- ScLuAl2O6 (space group P21/c), at 12 GPa: hybrid DFT (HSE06) theoretical E_gap 4.92 eV
- AlGaPAs (space group Pmc2₁, No. 26), shear strain of +1.2% between the [001] and [010] directions: PBE+D3(BJ) hole eff. mass (directional harmonic avg.) 0.272 m_0
- Ta₂ZrSi₆ (space group C222, No. 21): optB86b-vdW (remark: doubtful: it includes the strain energy of another functional's geometry) E_f -0.50 eV atom⁻¹
- NaHfAl₄ (space group Pm, No. 6): DFT (PBEsol) calculated density 4.572 g cm⁻³, average nearest-neighbour interatomic distance 2.819 Å, cell parameter a 5.096 Å, b 2.934 Å, unit-cell edge length c 7.696 Å, angle β between the conventional lattice vectors a and c 102.5 deg